Computed values

| Compound | Space group | Functional | Remark | Result |
|---|---|---|---|---|
| PdAs | #164 | r2SCAN | - | heat of formation -0.2 eV atom⁻¹ |
| Y2PtSi | #38 | r2SCAN | - | rms Fermi velocity 3.59 10⁵ m/s; plasma frequency along the a axis 2.80 eV; ωp (E ∥ b) 3.70 eV; plasma frequency for light polarized along c 1.52 eV |
| CeNi(BO3)2 | #148 | HSE06 | without scattering by spins | a-axis lattice thermal conductivity at 300 K (BTE, HSE06) 5.19 W/m·K; κL along b at 300 K (BTE, HSE06) 5.19 W/m·K; component of the lattice thermal conductivity tensor along c at 300 K (DFT-HSE06, BTE) 5.07 W/m·K; average lattice thermal conductivity without isotope scattering at 300 K from the Boltzmann transport equation using HSE06 5.22 W/m·K; lattice contribution to the thermal conductivity at 300 K, maximum over all directions (Boltzmann transport, HSE06) 5.19 W/m·K |
| Sr3Nd4O9 | #9 | r2SCAN0 | - | density ρ 6.67 g/cm^3; ΔE vs. competing phases 41 meV/atom |